Computed values

zinc-blende GaSb in F-43m, Gd on Ga's site, with the pure elements as reservoirs
functional: r²SCAN+rVV10 with HSE06 band edges
remark: an unsure finite-size correction; the guest's 4f shell is frozen; not checked against measurements
defect formation energy at mid-gap: -0.06 eV
defect charge state q (EF at midgap): 0.00 e

ferroelectric LiNbO3 in R3c, Er on Li's site, with the pure elements as reservoirs
functional: HSE06
remark: the guest's 4f shell is frozen; not checked against measurements
defect formation energy at mid-gap: -4.65 eV
defect charge state q (EF at midgap): 2 e
defect formation energy of the +2 charge state for EF at the valence band edge: -9.78 eV
defect formation energy of the +1 charge state for EF at the valence band edge: -5.28 eV